First-principles data

Compound; System; Method; Remark; kL (300 K, defect conc. 1e17 cm⁻³) [W/(m·K)]; κph (T = 300 K, n_def = 1 × 10¹⁸ cm⁻³) [W/(m·K)]; Phonon contribution to the thermal conductivity at 300 K with 1 × 10¹⁹ defects per cm³ [W/(m·K)]; κph (T = 300 K, N_def = 1 × 10²⁰ cm⁻³) [W/(m·K)]
4H-carborundum; point defect La_Si, 4H structure, k site of the Si sublattice, defect charge -1, phonon-carrier scattering excluded, isotropic average; HSE06 (partly with r2SCAN force constants) + T-matrix and Boltzmann transport; "the same calculation in r2SCAN missed its lab check on dopants that give free carriers; the defect's scattering is probably a little low; from a small supercell, whose images affect the defect strongly"; 467; 435; 316; 132